First-principles data

compound	symmetry	case	theory	remark	result
rhombohedral Li₁₆TaNbP₈O	R3, #146	neutral vacant lithium site (Va_Li) (site 3 of 8), 27 atoms per supercell	GGA-PBE	doubtful	net spin magnetization integrated over the cell 0.000 μB; highest spin moment of any atom 0.000 μB
rhombohedral NaMoO₂	R-3m, #166	(11-20)-oriented surface, 5.6-Å-thick slab	r²SCAN	doubtful: it includes the strain energy of another functional's geometry	surface energy 0.95 J m⁻²
trigonal Ca₃LaSn₂	P-3m1, #164	-	r²SCAN	-	cell volume per atom 30.9 A^3/atom
Nb2W3	Fmmm	(010) surface, 9.1 Å film	PET-MAD-S 1.6 (machine-learned potential)	-	surface energy 2.96 J m⁻²
monoclinic Co₂Cu	C2/m, #12	-	GGA-PBE	-	shortest interatomic contact 2.420 Å
monoclinic GeSi₂C₂Sn	Cm, #8	(010)-oriented surface, 3.4-Å-thick slab	GGA-PBEsol	-	surface energy 0.94 J m⁻²
Sn₂SiGeS₈	-	two-dimensional (2D) nanosheet	HSE06@PBE	-	computed energy gap 1.50 eV
cubic LiYCu₄	F-43m, #216	silver on the copper site (Ag_Cu), on 1 of 16 sublattice sites	vdW-DF	-	near-Fermi-level density of states (DOS, window half-width ≈ 0.4 eV) 0.501 states/eV per atom